| Compound | Space group | System | Method | Remark | Result |
|---|---|---|---|---|---|
| a-SiCN:H with 39 at.% H (modeled as Si36N22C28H54) | - | reaction Si-CH3 + H2O → Si-OH + CH4 of one molecule with one Si-CH3 bond, one site picked for a low-lying TS, d(Si–C) = 1.86 Å, attacked Si bound to 3 N + 1 C, leaving C to 3 H + 1 Si, ∠Si–C–X = 109°, 112°, 113° | transition-state theory on r²SCAN+rVV10 | not checked against measurements; the glass is a bond-switching model; no tunnelling or back reaction | log₁₀ A (pre-exponential factor A in s⁻¹, with zero-point correction, 900 °C) 10.7 |
| isolated neutral Si–Cd atom pair | - | energies in the center-of-mass system, collision at zero impact parameter, lowest state found | scalar-relativistic ωB97M-V | not checked against measurements | minimum interatomic separation R_min in a collision at 1 eV 1.995 Å; minimum interatomic separation R_min in a collision at 3 eV 1.826 Å; minimum interatomic separation R_min in a collision at 10 eV 1.566 Å; minimum interatomic separation R_min in a collision at 30 eV 1.295 Å; minimum interatomic separation R_min in a collision at 100 eV 1.016 Å; minimum interatomic separation R_min in a collision at 300 eV 0.786 Å |
| gas-phase reaction SbH2(OH) → SbH + H2O | - | - | ωB97M(2)//PBE0-D3(BJ) | not checked against measurements | reaction enthalpy at 298 K 89.5 kJ mol⁻¹ |
| amorphous SiO2 with 4.1 OH/nm² | - | reaction O-H* + MoCl5 → O-MoCl4* + HCl at a full inhibitor layer of 1,3-diisopropylimidazol-2-ylidene (bound by IiPr + H* → C9H17N2*; 0.7 per nm²), 1.45 nm² periodic slab, gas held at 10 Pa | transition-state theory on rev-vdW-DF2//r²SCAN+rVV10 | not checked against measurements; an unconfirmed saddle; one patch of a glass that a learned potential made; the slab has a lower form; with estimated vibrations | Ea(from adsorbed state, 400 °C) in the Arrhenius rate law 1.77 eV; base-10 logarithm of the unimolecular rate constant from the adsorbed state in s⁻¹ at 400 °C -0.1; log10 of the rate constant of the reverse reaction in s⁻¹ at 400 °C 3.1; lg of the reactive collision probability at the surface at 400 °C -4.3 |
| amorphous oxide of Ga and Zn in the atomic ratio 1:2 | - | O atom (bonded to 3 Zn; to 1 Ga and 2 Zn without the defect; 2.63 Å from the defect) at an O vacancy (charge 0; the missing O was bonded to 2 Ga and 2 Zn; nearest metals Ga at 1.6 Å, Ga at 1.7 Å, Zn at 2.6 Å, Zn at 2.8 Å and Zn at 3.3 Å) | r²SCAN | not checked against measurements; a learned potential made the glass; includes a lasting rearrangement of the glass; with the core hole its sign may differ | O 1s BE shift (initial state only) vs. mean O BE of the defect-free film -0.72 eV; O 1s binding energy shift in the initial-state approximation, relative to the same atom without the defect -0.04 eV |
| β-trisilicon tetranitride | - | Si-site Mn (Mn_Si), charge -1, spin 2, about Cs symmetry, nucleus: Si with 4 N at 1.69 to 1.75 Å, 3.1 Å from the atom with the most spin, mean of 2 alike | DD-PBE0 on HSE06 geometries | the isotropic part lacks core polarization | ²⁹Si isotropic hf coupling (Axx + Ayy + Azz)/3 -5.16 MHz; anisotropic part b of the silicon-29 hyperfine interaction (where A∥ = a + 2b) -0.65 MHz |
| RhSi | P213 | Si on Rh's site paired with one Rh vacancy | RPBE | the same calculation in r2SCAN missed its lab check on diffusion in compounds | effective defect formation energy in the stoichiometric compound at 300 °C 4.43 eV |
| (20-21)/(20-21) symmetric tilt interface with common [1-210] axis between two grains of hcp Os | - | - | r²SCAN | not checked against measurements | ideal work of separation referenced to relaxed pristine surfaces 6.43 J m⁻²; Griffith work of fracture of the perfect crystal on the boundary planes 7.70 J m⁻² |
| Ni2Al3 | No. 164 | Ni-site Ru (Ru_Ni) | r²SCAN + defect scattering theory | not checked against measurements | Δρ0,avg/c in the dilute limit 9.12 μΩ cm per at.%; a-axis residual resistivity per atomic percent in the dilute limit 6.96 μΩ cm per at.%; dilute-limit defect resistivity per at.% for current along c 13.4 μΩ cm per at.% |
| copper | No. 225 | step kink (step edge ∥ [011]) on the (100) surface, using the kinked (11 -2 1) surface without reconstruction, kink separation 7.6 Å, terraces of width 9.3 Å | LDA on rescaled PBEsol geometries | the same calculation in r2SCAN+rVV10 missed its lab check; not converged with the slab's thickness or the k-mesh | kink energy 147 meV; average thermal kink spacing estimated at 25 °C for non-interacting kinks 38 nm; average thermal kink spacing estimated at 200 °C for non-interacting kinks 4.8 nm; average thermal kink spacing estimated at 400 °C for non-interacting kinks 1.8 nm |
| amorphous Al2O3 with 7.2 OH/nm² | - | reaction Mo(cht)(CO)3 → Mo(cht)(CO)2* + CO (Mo(cht)(CO)3 = tricarbonyl(cycloheptatriene)molybdenum) at a full inhibitor layer of ethanol (bound by EtOH + OH* → C2H5O* + H2O; 5.4 per nm²), less one molecule per cell,, in-plane cell area 1.11 nm² | HSE06-D3(BJ)//r²SCAN+rVV10 | not checked against measurements; from a constrained structure, not a true saddle; one patch of a glass that a learned potential made; the slab has a lower form | ETS − E(separated reactants) 2.37 eV; energy barrier with respect to the adsorbed state 3.32 eV; shift of the transition-state energy by the inhibitor, inhibited less uninhibited surface, each at its best site 2.10 eV |
| HBr-treated bixbyite In2O3(111) (bare before treatment, 3.4 HBr/nm² adsorbed) | - | removal of one surface atom as H2O(g), 1.78 nm² slab cell | rev-vdW-DF2//r²SCAN+rVV10 | not checked against measurements; an upper bound | lowest removal energy found among the sites, with any ligands supplied by the surface 0.70 eV |
| gas-phase dissociative electron attachment e⁻ + TaF5(SMe2) → TaF4(SMe2) + F⁻ | - | - | r²SCAN-D4//ωB97X-D3(BJ) | not checked against measurements | thermodynamic energy threshold E_thr at 0 K 3.04 eV |
| dissociative electron attachment to gas-phase PH2(CF3) yielding PH(CF3)⁻ + H | - | - | r²SCAN-D4//ωB97X-D3(BJ) | not checked against measurements | thermodynamic energy threshold E_thr at 0 K 1.42 eV |
| gas-phase reaction ZnCl(NiPr2) → ZnCl + NiPr2 | - | - | PBE0-D3(BJ) | - | reactant Zn-N distance to the leaving group 1.802 Å; total Wiberg-Mayer bond order to the leaving ligand 0.55; reciprocal of the compliance constant of the bond that breaks 350 N/m; Bader charge of the leaving ligand in the reactant -0.48 e; bond snapping energy (electronic, unrelaxed fragments) 297 kJ mol⁻¹ |
| amorphous HfO2 with 6.7 OH/nm² | - | reaction C6H13S* + H2O → HexSH + OH* at a full inhibitor layer of hexanethiol (bound by HexSH + OH* → C6H13S* + H2O; 4.2 per nm²), 1.19 nm² periodic slab, gas held at 10 Pa | transition-state theory on ωB97M-V//r²SCAN+rVV10 | r2SCAN+rVV10 missed its lab check on layers' densities and losses; one patch of a glass that a learned potential made; the loss may only thin the layer | log10 of the site-normalised net rate (s⁻¹) at 150 °C, parallel reactions not considered -3.2; log10 of the site-normalised net rate (s⁻¹) at 250 °C, parallel reactions not considered -2.3; log10 of the site-normalised net rate (s⁻¹) at 350 °C, parallel reactions not considered -1.7; log10 of the site-normalised net rate (s⁻¹) at 450 °C, parallel reactions not considered -1.2 |
| bare RuAl(110) | - | Ti atom (bonded to 4 I, and to 2 Ru and 2 Al of the surface) of intact adsorbed TiI4, coverage 1.00 per nm² | PBEsol ΔSCF on r²SCAN+rVV10 geometries | not checked against measurements; partly dissociated, with a bond stretched by over 18%; at best metastable, as a reacted form is lower; less sure for a transition metal in a compound | core-level Ti 2p3/2 binding-energy shift (relative to Ti bonded to 4 I in gaseous titanium tetraiodide, after adding the adsorbate-free surface's work function) -3.68 eV |
| gaseous AlS | - | name: aluminium monosulfide | binary-encounter-Bethe (BEB) theory on Hartree-Fock orbitals with an ωB97M-V threshold | not checked against measurements | Maxwell-averaged electron ionisation rate coefficient ⟨σv⟩ at Te = 2 eV 6.8e-16 m³/s; Maxwell-averaged electron ionisation rate coefficient ⟨σv⟩ at Te = 3 eV 4.3e-15 m³/s; Maxwell-averaged electron ionisation rate coefficient ⟨σv⟩ at Te = 5 eV 2.1e-14 m³/s; Maxwell-averaged electron ionisation rate coefficient ⟨σv⟩ at Te = 10 eV 8.3e-14 m³/s |
| reaction Ti(N(CH3)2)2(NH3)* → Ti(N(CH3)2)(NH3)* + N(CH3)2* on N/Ti-terminated TiN(100) | - | - | rev-vdW-DF2 | a lower path, on which other bonds change too, may exist | stretched Ti-N bond length in the TS geometry (bond breaking) 3.44 Å; rigid-slab imaginary frequency at the first-order saddle point, given as a positive number 89 cm⁻¹; total net Bader charge of the adsorbed species in the TS geometry -0.10 e; ZPE(TS) − ZPE(reactant state) -0.07 eV |
| amorphous-phase GeO2 | - | reaction Ge-O + HF → Ge-F + H-O of one molecule with one Ge-O bond, one bond selected for low E_product, r = 1.77 Å, θ(Ge–O–Ge) = 114°, nearest neighbors of attacked Ge: 4 O, of leaving O: 2 Ge | rev-vdW-DF2 on r²SCAN+rVV10 geometries | not checked against measurements; a learned potential made the glass | reactant complex energy with respect to the isolated molecule and the empty glass -0.34 eV |
| the gas-phase dissociation ZrF3(NMe2) → ZrF2(NMe2) + F | - | - | B2GP-PLYP-D3(BJ)//ωB97X-D3(BJ) | not checked against measurements | bond dissociation energy D_0 6.65 eV |
| gaseous Mo(CO)2(N2) | - | name: dicarbonyl(dinitrogen)molybdenum | ωB97M-V//ωB97X-D3(BJ) | not checked against measurements | vertical electron affinity (VEA) 0.93 eV; adiabatic electron affinity EA_ad 0.96 eV; vertical detachment energy (VDE) of the anion 1.01 eV |
| O vacancy decorated with 2 H atoms near the amorphous HfO2/amorphous In2O3 interface | - | d_int = 1.0 Å (in a-HfO2, from interface #1) | HSE06 | one site in one model; a lower structure may be missing; the passivant doesn't stay bonded at the defect; not checked against measurements | reaction energy of passivation with H2 as the atomic reservoir, EF at midgap of amorphous In2O3 (negative if exothermic) -3.75 eV |
| gaseous MoOCl4 | - | name: tetrachlorooxomolybdenum | ωB97M-V//ωB97X-D3(BJ) | - | Cl 3p character of the orbital vacated on vertical ionization 100 %; RMS radius of the orbital vacated by vertical ionization 2.3 Å |